DFT results

formula, space group, theory, result
V-Cr-Pd compound VCrPd, "P4/nmm, tetragonal", r2SCAN, largest spin moment within a sphere 2.31 μB
CaLaPdZn, Amm2, r2SCAN, reflectance (450 nm) 49 %; reflectance (550 nm) 56 %; reflectance (633 nm) 58 %; reflectance (650 nm) 59 %